DFT results

| Crystal | Space group | Functional | Maximum zone-center phonon frequency without the nonanalytic correction [cm^-1] | Lowest optical phonon frequency [cm^-1] | in-phase vibration frequency of Sr and its periodic replicas [cm^-1] |
|---|---|---|---|---|---|
| Li2SrMg2Pt | P-3m1 | r2SCAN | 385 | 25 | 53 |